DFT results

MoVSi$_{4}$ (#12)
functional: HSE06 hybrid DFT
bulk modulus: 211 GPa

WTa$_{2}$CN$_{2}$ (#6)
functional: DFT (PBEsol)
bulk modulus: 331 GPa